DFT results

wurtzite Al₀.₆₇Sc₀.₃₃N(0001) film sandwiched between Ir-terminated IrAl(001) electrodes under short-circuit conditions, 8 cation planes thick, ordered alloy with zigzag chains of the rarer cation, CsCl-type IrAl strained to fit the film, abrupt single-domain model, polarized from bottom to top, with one N moved from the film's outermost layer into the electrode at the bottom interface, one per 83 Å², neutral cell by r²SCAN+rVV10 (remark: not checked against measurements; the electrode is strained by up to 5.7%) -> energy cost of moving the N atom from the film into the electrode 3.44 eV, number of electrons accepted from the defect by the atoms of the bottom electrode itself, from Bader charge analysis -0.24, defect-induced change in total Bader electron population of the top electrode's host atoms -0.09, Bader charge on the moved N atom -1.98 e, moved N depth into the electrode from its first metal plane 1.36 angstrom
short-circuited NiAl(110)/wurtzite AlN(0001)/NiAl(110) capacitor, 8 cation planes thick, CsCl-type NiAl strained to fit the film, abrupt single-domain model, polarized from bottom to top, with one N moved from the film's outermost layer into the electrode at the top interface, one per 42 Å², neutral cell by PBEsol with a finer k-mesh on r²SCAN+rVV10 geometries (remark: not checked against measurements; the electrode is strained by up to 6.0%; includes a slide or shear of the stack; includes the electrode's rearranging) -> energy cost of moving the N atom from the film into the electrode 4.02 eV